Computed values

Within DFT (PBEsol), YCd2SbO6 (space group R3) (+0.75% shear strain between [0001] and [11-20]) is found to have a lowest q = 0 optical phonon frequency ν_opt (minus sign if imaginary) of 86.55 cm⁻¹.

hexagonal InFeO₃ (at 12 GPa) was studied in hybrid DFT (HSE06) (remark: not the ground state; without LO-TO splitting), where its top zone-centre optical mode equals 723 cm⁻¹.

Within DFT (PBEsol), La4Te2Se2HF3 (space group Cm) is found to have an atomic volume of 22 Å3/atom.

Within hybrid DFT (HSE06), ScLiS2 (space group P3m1) (remark: without LO-TO splitting) is found to have a top zone-centre optical mode of 410 cm⁻¹.

Al4NAs2Sb (space group I-4) was studied in PET-MAD-S 1.6 (machine-learned potential), where its heat of formation equals -0.5 eV atom⁻¹.

Within DD-PBE0, Pb4ZnS5 (space group I4) (on the lattice of Pb4CdS5) is found to have a calculated band gap E_g of 1.7 eV.

Hf₃ZrV₂N₆ (space group P6̄m2) was studied in hybrid DFT (HSE06), where its calculated band gap E_g equals 0.0 eV.

Within DFT (PBEsol), ZnMoSe₄ (space group P2/c) is found to have an atomic volume of 22 Å3/atom.